At the r2SCAN+rVV10 level, Ca-doped wurtzite Al0.75Sc0.25N with 12.5% cation substitution and compensating N vacancies on 4.17% of N sites (zero stress, one Al30Sc12Ca6N46 SQS supercell, coherent switching path through the planar layered-hexagonal structure) (remark: not checked against measurements; includes an atom's hop to another site) shows a barrier height for polarization switching of 88.0 meV per formula unit, a reaction energy of polarization switching, E_final − E_initial, without dopant rearrangement of 21.4 meV per formula unit and a P_sp (half the switching charge along c) of 86.3 μC cm⁻². At the HSE06 on r2SCAN+rVV10 geometries level, Al-doped polar orthorhombic Hf0.5Zr0.5O2 (Pca2₁) with Al on 6.25% of cation sites and charge-compensating vacancies on 1.56% of O sites ((001) epitaxial film, +2% biaxial strain, alloy modeled by one Hf15Zr15Al2O63 SQS, polarization reversal of 32 formula units along the lowest path found without constraints) (remark: not checked against measurements; the path passes a structure below both polar states; its saddle is one of uniform reversal) shows a barrier height for polarization switching of 25.3 meV per formula unit. According to r2SCAN+rVV10, AlN (wurtzite), Lu content 8.33% of cation sites (biaxially strained (0%) (0001) film, single Al44Lu4N48 SQS, coherent polarization reversal through the layered hexagonal phase) (remark: not checked against measurements) has a barrier height for polarization switching of 402.0 meV per formula unit, a reaction energy of polarization switching, E_final − E_initial, without dopant rearrangement of 0.3 meV per formula unit and a P_sp (half the switching charge along c) of 128.2 μC cm⁻². According to r2SCAN+rVV10, Ga0.75Sc0.25N (wurtzite), Lu content 8.33% of cation sites (cell relaxed to zero stress, single Ga32Sc12Lu4N48 SQS, lowest-energy polarization inversion path found with no imposed uniformity, 48 f.u.) (remark: not checked against measurements) has a barrier height for polarization switching of 82.0 meV per formula unit. At the r2SCAN level, ZrO2 in the polar orthorhombic Pca2_1 structure with Mo replacing 6.25% of the cations and 3.12% of the cation sites left empty for charge compensation (stress-free, single Zr29Mo2O64 special quasirandom structure, collective polarization reversal through the nonpolar tetragonal intermediate) (remark: not checked against measurements) shows a barrier height for polarization switching of 27.1 meV per formula unit, a reaction energy of polarization switching, E_final − E_initial, without dopant rearrangement of 5.5 meV per formula unit and a P_sp (half the switching charge along c) of 48.8 μC cm⁻². According to r2SCAN+rVV10, Mg-doped polar orthorhombic HfO2 (Pca2₁) with Mg on 3.12% of cation sites and charge-compensating vacancies on 1.56% of O sites ((001) epitaxial film, +1% biaxial strain, alloy modeled by one Hf31MgO63 SQS, polarization reversal of 32 formula units along the lowest path found without constraints) (remark: not checked against measurements; the path passes a structure below both polar states) has a barrier height for polarization switching of 34.4 meV per formula unit. According to r2SCAN, polar orthorhombic (Pca21) ZrO2 with Lu on 6.25% of the cation sites and compensating vacancies on 1.56% of the O sites (stress-free, one quasi-random Zr30Lu2O63 cell, uniform polarization reversal with the polar and spacer layers swapping roles) (remark: not checked against measurements) has a barrier height for polarization switching of 33.6 meV per formula unit, a reaction energy of polarization switching, E_final − E_initial, without dopant rearrangement of 13.4 meV per formula unit and a P_sp (half the switching charge along c) of 46.5 μC cm⁻². According to HSE06 on r2SCAN+rVV10 geometries, Y-doped polar orthorhombic Hf0.5Zr0.5O2 (Pca2₁) with Y on 6.25% of cation sites and charge-compensating vacancies on 1.56% of O sites ((001) epitaxial film, 0% biaxial strain, alloy modeled by one Hf15Zr15Y2O63 SQS, polarization reversal of 32 formula units along the lowest path found without constraints) (remark: not checked against measurements; the path passes a structure below both polar states) has a barrier height for polarization switching of 35.2 meV per formula unit. At the LDA level, Ge-doped polar orthorhombic ZrO2 (Pca2₁) with Ge on 6.25% of cation sites ((111) epitaxial film, +2% biaxial strain, alloy modeled by one Zr30Ge2O64 SQS, polarization reversal of 32 formula units along the lowest path found without constraints) (remark: not checked against measurements; the polar phase is strongly distorted; the path passes a structure below both polar states) shows a barrier height for polarization switching of 2.5 meV per formula unit. At the HSE06 on r2SCAN+rVV10 geometries level, Sc-doped polar orthorhombic Hf0.5Zr0.5O2 (Pca2₁) with Sc on 6.25% of cation sites and charge-compensating vacancies on 1.56% of O sites (0 GPa, one Hf15Zr15Sc2O63 quasirandom supercell, spatially uniform +P to −P switching, cross-plane oxygen motion through Pbcm) (remark: not checked against measurements) shows a barrier height for polarization switching of 177.7 meV per formula unit. At the r2SCAN level, Zn-doped wurtzite GaN with 18.8% cation substitution and compensating N vacancies on 6.25% of N sites (zero stress, one Ga39Zn9N45 SQS supercell, coherent switching path through the planar layered-hexagonal structure) (remark: not checked against measurements) shows a barrier height for polarization switching of 360.5 meV per formula unit and a reaction energy of polarization switching, E_final − E_initial, without dopant rearrangement of 14.4 meV per formula unit. At the r2SCAN+rVV10 level, wurtzite ZnO ((0001) film at -2% biaxial strain, lowest unconstrained path found for polarization reversal in 48 formula units) (remark: not checked against measurements) shows a barrier height for polarization switching of 80.5 meV per formula unit. According to HSE06 on r2SCAN+rVV10 geometries, the noncentrosymmetric orthorhombic Pca2₁ polymorph of Hf0.5Zr0.5O2 (stress-free, single Hf16Zr16O64 special quasirandom structure, collective polarization reversal through the nonpolar tetragonal intermediate) (remark: not checked against measurements) has a barrier height for polarization switching of 59.4 meV per formula unit. At the r2SCAN level, polar orthorhombic (Pca2_1) HfO2, Sn on 6.25% of cation sites, uncompensated O vacancies on 1.56% of O sites (cell relaxed to zero stress, single Hf30Sn2O63 SQS, lowest-energy polarization inversion path found with no imposed uniformity, 32 f.u.) (remark: not checked against measurements; the path passes a structure below both polar states; the saddle is unconfirmed; a path that begins at a vacancy wasn't tried) shows a barrier height for polarization switching of 70.2 meV per formula unit. At the PBEsol level, Y-doped polar orthorhombic ZrO2 (Pca2₁) with Y on 6.25% of cation sites and charge-compensating vacancies on 1.56% of O sites ((001) epitaxial film, biaxial strain of -2%, alloy modelled by one Zr30Y2O63 SQS, spatially uniform switching via a tetragonal structure) (remark: not checked against measurements) shows a barrier height for polarization switching of 29.6 meV per formula unit, a reaction energy of polarization switching, E_final − E_initial, without dopant rearrangement of 15.1 meV per formula unit and a P_sp (half the switching charge along c) of 54.0 μC cm⁻². At the r2SCAN+rVV10 level, AlN (wurtzite), In content 16.7% of cation sites ((0001) epitaxial film, -2% biaxial strain, alloy modeled by one Al40In8N48 SQS, polarization reversal of 48 formula units along the lowest path found without constraints) (remark: not checked against measurements) shows a barrier height for polarization switching of 107.5 meV per formula unit. At the r2SCAN level, polar orthorhombic HfO2 whose cation sites are 6.25% La and 3.12% Ce, with 1.56% of the O sites vacant to compensate (0 GPa, one Hf29La2CeO63 quasirandom supercell, spatially uniform +P to −P switching, cross-plane oxygen motion through Pbcm) (remark: not checked against measurements) shows a barrier height for polarization switching of 158.4 meV per formula unit, a reaction energy of polarization switching, E_final − E_initial, without dopant rearrangement of -1.3 meV per formula unit and a P_sp (half the switching charge along c) of 69.9 μC cm⁻². At the HSE06 on r2SCAN+rVV10 geometries level, GaN (wurtzite), Gd content 16.7% of cation sites ((0001) epitaxial film, +1% biaxial strain, alloy modeled by one Ga40Gd8N48 SQS, polarization reversal of 48 formula units along the lowest path found without constraints) (remark: not checked against measurements) shows a barrier height for polarization switching of 80.2 meV per formula unit. According to PBEsol, polar orthorhombic (Pca21) Hf0.5Zr0.5O2 with Ga on 3.12% of the cation sites, Sc on 3.12% of the cation sites and compensating vacancies on 1.56% of the O sites (stress-free, one quasi-random Hf15Zr15GaScO63 cell, uniform polarization reversal with the polar and spacer layers swapping roles) (remark: not checked against measurements; another path to the same state is lower) has a barrier height for polarization switching of 99.1 meV per formula unit. According to r2SCAN+rVV10, Al-doped polar orthorhombic HfO2 (Pca2₁) with Al on 6.25% of cation sites and charge-compensating vacancies on 1.56% of O sites ((001) epitaxial film, biaxial strain of 0%, alloy modelled by one Hf30Al2O63 SQS, spatially uniform switching via a tetragonal structure) (remark: not checked against measurements; the tetragonal structure is distorted) has a barrier height for polarization switching of 59.5 meV per formula unit, a reaction energy of polarization switching, E_final − E_initial, without dopant rearrangement of 38.1 meV per formula unit and a P_sp (half the switching charge along c) of 45.0 μC cm⁻². At the r2SCAN level, polar orthorhombic Hf0.5Zr0.5O2 whose cation sites are 6.25% La and 3.12% Ti, with 1.56% of the O sites vacant to compensate (stress-free, single Zr15Hf14La2TiO63 special quasirandom structure, collective polarization reversal through the nonpolar tetragonal intermediate) (remark: not checked against measurements) shows a barrier height for polarization switching of 31.2 meV per formula unit, a reaction energy of polarization switching, E_final − E_initial, without dopant rearrangement of 8.0 meV per formula unit and a P_sp (half the switching charge along c) of 45.3 μC cm⁻². According to r2SCAN+rVV10, C-doped polar orthorhombic HfO2 (Pca2₁) with C on 3.12% of cation sites (cell relaxed to zero stress, single Hf31CO64 SQS, lowest-energy polarization inversion path found with no imposed uniformity, 32 f.u.) (remark: not checked against measurements) has a barrier height for polarization switching of 70.0 meV per formula unit. According to r2SCAN+rVV10, polar orthorhombic (Pca21) HfO2 with Sc on 3.12% of the cation sites and Nb on 3.12% of the cation sites (stress-free, one quasi-random Hf30ScNbO64 cell, uniform polarization reversal through the tetragonal structure) (remark: not checked against measurements) has a barrier height for polarization switching of 80.2 meV per formula unit, a reaction energy of polarization switching, E_final − E_initial, without dopant rearrangement of -0.3 meV per formula unit and a P_sp (half the switching charge along c) of 54.0 μC cm⁻². According to PBEsol, wurtzite Al0.75Sc0.25N with La on 8.33% of the cation sites ((0001) film at +2% biaxial strain, one quasi-random Al32Sc12La4N48 cell, lowest unconstrained path found for polarization reversal in 48 formula units) (remark: not checked against measurements) has a barrier height for polarization switching of 46.7 meV per formula unit. According to PBEsol, polar orthorhombic (Pca21) HfO2 ((001) film at -2% biaxial strain, lowest unconstrained path found for polarization reversal in 32 formula units) (remark: not checked against measurements) has a barrier height for polarization switching of 32.2 meV per formula unit. According to HSE06 on r2SCAN+rVV10 geometries, Ca-doped polar orthorhombic Hf0.5Zr0.5O2 (Pca2₁) with Ca on 3.12% of cation sites and charge-compensating vacancies on 1.56% of O sites (biaxially strained (-3%) (001) film, single Zr16Hf15CaO63 SQS, coherent polarization reversal by exchange of the polar and nonpolar spacer layers) (remark: not checked against measurements) has a barrier height for polarization switching of 57.5 meV per formula unit. At the HSE06 on r2SCAN+rVV10 geometries level, polar orthorhombic ZrO2 whose cation sites are 3.12% Gd and 3.12% Ga, with 1.56% of the O sites vacant to compensate (cell relaxed to zero stress, single Zr30GdGaO63 SQS, lowest-energy polarization inversion path found with no imposed uniformity, 32 f.u.) (remark: not checked against measurements; its saddle is one of uniform reversal) shows a barrier height for polarization switching of 20.7 meV per formula unit. According to r2SCAN, Ge-doped wurtzite Al0.75Sc0.25N with Ge on 6.25% of cation sites and charge-compensating vacancies on 2.08% of cation sites (cell relaxed to zero stress, single Al32Sc12Ge3N48 SQS, lowest-energy polarization inversion path found with no imposed uniformity, 48 f.u.) (remark: not checked against measurements) has a barrier height for polarization switching of 72.3 meV per formula unit. According to r2SCAN, Ce-doped polar orthorhombic Hf0.5Zr0.5O2 (Pca2₁) with Ce on 12.5% of cation sites (cell relaxed to zero stress, single Hf14Zr14Ce4O64 SQS, lowest-energy polarization inversion path found with no imposed uniformity, 32 f.u.) (remark: not checked against measurements; may be too low; the saddle is unconfirmed) has a barrier height for polarization switching of 38.8 meV per formula unit. According to LDA, wurtzite Al0.75Sc0.25N alloyed with Mg at 2.08% of the metal sites and O at 2.08% of the non-metal sites (zero stress, one Al35Sc12MgN47O SQS supercell, coherent switching path through the planar layered-hexagonal structure) (remark: not checked against measurements) has a barrier height for polarization switching of 83.2 meV per formula unit and a reaction energy of polarization switching, E_final − E_initial, without dopant rearrangement of 10.3 meV per formula unit. At the LDA level, Ce-doped polar orthorhombic ZrO2 (Pca2₁) with Ce on 6.25% of cation sites ((001) epitaxial film, 0% biaxial strain, alloy modeled by one Zr30Ce2O64 SQS, polarization reversal of 32 formula units along the lowest path found without constraints) (remark: not checked against measurements) shows a barrier height for polarization switching of 27.6 meV per formula unit. At the r2SCAN+rVV10 level, Pca2₁ HfO2 with an uncompensated oxygen-vacancy concentration of 1.56% of the O sublattice ((001) film at +2% biaxial strain, Hf32O63 cell, uniform polarization reversal with the polar and spacer layers swapping roles) (remark: not checked against measurements; the path passes a structure below both polar states) shows a barrier height for polarization switching of 31.0 meV per formula unit.